Computed values

Formula & Space group & Functional & Result & experiment \\
\hline
CaLu$_2$Te$_4$ & R$\bar{3}$m, no. 166 & DFT (PBE) & mass per unit volume 6.15 g/cm³; energy relative to competing phases 44 meV/atom; cohesive energy E$_c$ 4.21 eV per atom & CaLu2Te4 (rhombohedral): density 6.42 g/cm³ \\
Cu$_2$MnO$_3$ & Cmc2$_1$, no. 36 & r2SCAN meta-GGA & magnetization M 0.50 μ_B/atom & - \\
Cr3O4F2 & P42/mnm & r2SCAN+rVV10 & mass per unit volume 4.79 g/cm³; energy relative to competing phases 36 meV/atom; cohesive energy E$_c$ 5.28 eV per atom; Fermi-level density of states 0.29 per eV per atom & - \\
InSn$_2$Ge$_2$Te & P$\bar{3}$m1, no. 164 & r2SCAN+rVV10 & calculated bandgap energy 0.12 eV & - \\
SrMg$_2$Pd & Cmcm, no. 63 & r2SCAN meta-GGA & average volume per atom 25.4 Å3/atom & - \\
LiFeCl$_3$ & Amm2, no. 38 & r2SCAN+rVV10 & formation enthalpy -1.52 eV per atom & - \\
GdScSi & I4/mmm, no. 139 & DFT (PBE) & largest atom-resolved magnetic moment 7.20 μ_B; magnetic polarization J 1.32 T; magnitude of the spin polarization at the Fermi level 27 %; energy advantage of parallel spin alignment over the best alternative arrangement 23 meV per magnetic atom & - \\
Cs$_3$LaF$_6$ & R$\bar{3}$, no. 148 & r2SCAN meta-GGA & average volume per atom 27.9 Å3/atom & - \\